First-principles data

ring opening of SiF$_{2}$O(SiH$_{2}$O)$_{2}$ (a cluster model for strained SiO$_{2}$) by H$_{3}$PO$_{4}$ in water at the Si–O bond of SiF$_{2}$-O, explicit solvation by 3 further H2O, 1 mol dm⁻³ etchant, by an associative mechanism / PBE0-D3(BJ)/SMD//B3LYP-D4 (remark: this method missed its lab check) / Gibbs energy of the first intermediate relative to the separated reactants (adduct, 25 °C) 28.7 kJ/mol
polar orthorhombic Hf$_{0.5}$Zr$_{0.5}$O$_{2}$ with Sn substituting for 6.25% of the cations, ε$_{xx}$ = ε$_{yy}$ = +2% referred to the polar phase's (111) plane, this phase's own lowest-energy orientation, one SQS realization, Hf$_{15}$Zr$_{15}$Sn$_{2}$O$_{64}$ / PBEsol (remark: not checked against measurements) / energy relative to the polar Pca21 film 0.0 meV per formula unit
sublimation 1/4 Li4(C4F9O)4(s) → LiC4F9O(g) (C4F9O has SMILES [O-]C(C(F)(F)F)(C(F)(F)F)C(F)(F)F), 4 formula units per primitive cell of the P21/c molecular crystal / r2SCAN-D4//rev-vdW-DF2 (remark: the same calculation in rev-vdW-DF2 missed its lab check on differences between like compounds; the molecule's bonding changes as it leaves the crystal) / static sublimation energy (no vibrations) 194.4 kJ/mol / sublimation enthalpy at 298 K (estimated as the static energy minus 2RT) 189.5 kJ/mol
reaction Si2Cl6* → 2 SiCl3* on Ni/Si-terminated NiSi(111) precovered with 0.6 iPr-dad per nm², 1.54 nm² cell, iPr-dad: 1,4-diisopropyl-1,4-diazabutadiene / harmonic transition-state theory on RPBE//rev-vdW-DF2 (remark: only an estimate, as no saddle converged; may be too fast, as any rise to the separated fragments isn't counted; the reactant is unbound in this method, so this means little) / log10 of the forward rate constant in s⁻¹ (200 °C) 1.7 / log10 of the forward rate constant in s⁻¹ (300 °C) 3.5 / log10 of the forward rate constant in s⁻¹ (400 °C) 4.8
V$_{2}$AlC (vanadium aluminium carbide) (P6$_{3}$/mmc), vacancy-assisted Li migration, occupying the Al lattice site, associated with a missing Al atom / optB86b-vdW on r2SCAN geometries (remark: not checked against measurements; activation energies built on it missed their lab check) / migration barrier (within the (001) plane) 0.81 eV / top of the highest hop in which the guest moves (above the lowest guest-vacancy pair) 0.81 eV
HF-mediated Al–N bond scission in the AlN model cluster Al(OH)$_{2}$(H$_{2}$O)-NH$_{2}$ in water, 1 M etchant, 3 more waters treated explicitly, bond from the metal to the incoming group forms first / LC-ωPBE-D3(BJ)/SMD//B3LYP-D4 (remark: this method missed its lab check; the metal has fewer neighbors than in many solids, so may react far more easily than its film; the metal may hold too few waters; ωB97M-V's barriers on metals are below measured ones) / Gibbs energy barrier at 25 °C (largest rise from the reactants or any minimum reached first) 35.7 kJ/mol / log10 of the Eyring rate per bond in s⁻¹ (25 °C, 1 mol/L of etchant) 6.5
amorphous In-Ga-Zn-O (In:Ga:Zn = 3:1:2), Ga atom (bonded to 4 O; 3.54 Å from the defect) at an O vacancy holding two H (charge +2; as one H on metal and a hydroxyl; the missing O was bonded to 4 In; nearest metals In at 2.1 Å, In at 2.3 Å, In at 2.3 Å, In at 2.6 Å and Ga at 3.5 Å) / r2SCAN (remark: not checked against measurements; a learned potential made the glass; without the cell's charged background, about 0.2 eV higher per unit of positive charge; with the core hole its sign may differ) / initial-state Ga 1s binding-energy shift (relative to its element's mean in the defect-free film) 0.50 eV / initial-state Ga 1s binding-energy shift (relative to the same atom without the defect) 0.19 eV
interphase-boundary diffusion of Zr along coincidence-matched Cu(111)/Al-terminated α-Al$_{2}$O$_{3}$(0001), near-coincidence 13:4 cell, rotated through 13.9°, Al$_{2}$O$_{3}$ layer under -4.2% and -4.2% in-plane strain / PBEsol (remark: the same calculation in r2SCAN missed its lab check; an idealized interface; metastable, as the host can rebuild around the defect; the cell's two interfaces act on each other across the thin layer) / segregation energy from its most stable site in bulk Cu (negative if bound) -2.90 eV
Si (elemental silicon), Au$_{\mathrm{Si}}$–S$_{\mathrm{Si}}$ center, net spin moment: 2 μB for charge +1, 1 μB for charge 0 / DD-r2SCAN (remark: the spin is unsure; such values missed their lab check) / emission width at 0 K (electron capture at charge +1) 0.11 eV / emission width at 0 K (hole capture at charge 0) 0.12 eV
aqueous [Ga(C6H5N3)2(H2O)4]³⁺, octahedral, singlet, ligand bound by 2 ring N, protonated at ring N ×2; ligand, in any protonation state: benzotriazole / ωB97M-V/SMD//B3LYP-D4 with no outer waters / HOMO energy -9.553 eV / LUMO energy (may be a diffuse state) -0.173 eV / continuum solvation energy -1575.7 kJ/mol / dipole moment (about the center of mass) 18.60 D
BN (F-43m), C on N's site next to O on N's site, charge +1, spin 1/2, about C1 symmetry / r2SCAN on HSE06 geometries / net spin on all the B atoms 0.16 electrons / net spin on all the C atoms 0.30 electrons / net spin on all the N atoms 0.53 electrons / net spin on all the O atoms 0.00 electrons
ZnO (zinc monoxide), Os$_{\mathrm{Zn}}$ center, +1 charge state, S = 3/2, symmetry close to Cs / DD-PBE0 on HSE06 geometries (remark: the ground state is unsure) / net spin on all the O atoms 0.69 electrons / net spin on all the Os atoms 2.19 electrons / net spin on all the Zn atoms 0.12 electrons
PtAl2 (Fm-3m), fluorite-type structure, in shear on (111) along [-1-12], other stresses relaxed / r2SCAN (remark: past the first instability in r2SCAN) / stiffness of the softest long-wavelength acoustic wave (at 10.5% shear strain) 9.6 GPa
HfO$_{2}$ on SiO$_{2}$/Si(001), O atom (bonded to 3 Hf at 1.97 to 2.08 Å; 3.0 Å from the defect's centre; 0.6 Å into the amorphous HfO2 from the SiO2/HfO2 interface nearest the channel's upper face) at an O vacancy (charge +2; 1.6 Å into the amorphous HfO2 from the SiO2/HfO2 interface nearest the channel's upper face) in a stack / PBEsol ΔSCF on HSE06 geometries (remark: atoms' shifts narrowly missed their lab check; one small model of the interface; includes a wider rearrangement of the stack; atoms move off their sites; the defect has rebonded away from its first site; a final state kept from drawing electrons into an empty level; without the defect, a final state kept from drawing electrons into an empty level) / final-state (screening) part of the O 1s shift (relative to the same atom without the defect) 0.13 eV
2H-molybdenum(IV) sulfide (P6$_{3}$/mmc), F$_{\mathrm{S}}$–Ta$_{\mathrm{Mo}}$ center, 2H polytype, at the measured lattice, charge 0, atom: F with 1 Ta at 2.19 Å, 2 Mo at 2.22 to 2.23 Å and 1 S at 2.81 Å, part of the defect / HSE06 ΔSCF on r2SCAN geometries (remark: such values missed their lab check, which had only other elements) / core-level F 1s binding-energy shift (relative to F on S's site at charge -1) 2.42 eV
reaction ScI3* + Al* → ScI2* + AlI* on Al/Sc-terminated Al3Sc(111) precovered with 16.4 Al per nm², simulation cell of 1.16 nm² in the surface plane / RPBE//rev-vdW-DF2 (remark: the surface itself rearranges) / energy of the transition state less that on the clean surface, both relative to the gas 0.33 eV
the reaction HCOOH* → HCOO* + H* on Ru(10-15) precovered with 1.8 (EtCp) per nm², 1.69 nm² cell / harmonic transition-state theory on rev-vdW-DF2 (remark: this method missed its lab check on clean surfaces' barriers) / log10 of the backward rate constant in s⁻¹ (300 °C, per site at unit coverages) -2.5
tetragonal (P42/nmc) ZrO2 with Ba on 3.12% of the cation sites and Mo on 3.12% of the cation sites, stress-free, one quasi-random Zr30BaMoO64 cell / HSE06 on r2SCAN+rVV10 geometries (remark: the same calculation in r2SCAN+rVV10 missed its lab check) / energy relative to the polar Pca21 phase 1.0 meV per formula unit
ZnTe (zinc telluride), Nb$_{\mathrm{Zn}}$ center / r2SCAN+rVV10 with HSE06 band edges (remark: spin-orbit coupling matters here, and is left out; less sure for a partly filled d or f shell; a charge may not be stable) / transition level above valence band (0/-1) 2.28 eV / transition level below conduction band (0/-1) 0.04 eV
θ-Al2O3 (C2/m), N on O's site next to Si on Al's site, charge +1, spin 1/2, on the Al site with 4 O at a mean 1.77 Å and the O site with 3 Al at a mean 1.79 Å, about C1 symmetry, nucleus: Si with 3 O at 1.64 to 1.67 Å and 1 N at 1.72 Å, part of the defect, 1.72 Å from the atom with the most spin / HSE06 (remark: the isotropic part lacks core polarization) / isotropic ²⁹Si hyperfine coupling a 36.6 MHz / axial ²⁹Si hyperfine coupling b (A∥ = a + 2b) 0.56 MHz
bare β-Si3N4(0001), Cl atom (bonded to Ta, and to Si of the surface; Cl-Ta 2.45 Å, Cl-surface Si 2.24 Å; one of 2 alike) of intact adsorbed TaCl5, coverage 0.67 per nm² / PBEsol ΔSCF on r2SCAN+rVV10 geometries (remark: its lab check passed, but had no case like this; the surface is metastable, as it has a lower form; partly dissociated, with a bond stretched by over 18%) / core-level Cl 2p3/2 binding energy (from the vacuum level of the adsorbate-free surface, calibrated to one measured line) 205.96 eV
aminated monoclinic HfO$_{2}$(001) slab with 3.8 NH$_{2}$ and 3.8 OH per nm², both in bridge sites, Cl atom (in ClMoO2; bonded to Mo) of the adsorbed product of the step N-H* + MoO2Cl2 → N-MoO2Cl* + HCl, 0.95 nm⁻² coverage / PBEsol ΔSCF on r2SCAN+rVV10 geometries (remark: its lab check passed, but had no case like this; the surface is metastable, as it has a lower form; the product may have lower forms) / core-level Cl 2p3/2 binding energy (from the vacuum level of the adsorbate-free surface, calibrated to one measured line) 203.19 eV
RuCl4* + AlH2* → AlH2Cl* + RuCl3* on RuAl(110) (Al/Ru termination) / harmonic transition-state theory on r2SCAN+rVV10//rev-vdW-DF2 (remark: the same calculation in rev-vdW-DF2 missed its lab check on barriers; the slab's lower magnetic state isn't used; further bonds break past the saddle) / log10 of the forward rate constant in s⁻¹ (200 °C, per site at unit coverages) 4.4 / log10 of the forward rate constant in s⁻¹ (300 °C, per site at unit coverages) 5.9 / log10 of the forward rate constant in s⁻¹ (400 °C, per site at unit coverages) 6.9 / log10 of the backward rate constant in s⁻¹ (300 °C, per site at unit coverages) -0.5
Al(111) (clean surface), N atom (bonded to 2 H and N, and to Al of the surface) of intact adsorbed N2H4, 0.91 nm⁻² coverage / RPBE ΔSCF on r2SCAN+rVV10 geometries (remark: not checked against measurements) / core-level N 1s binding-energy shift (relative to N bonded to 2 H and N in gaseous N2H4, after adding the adsorbate-free surface's work function) -0.80 eV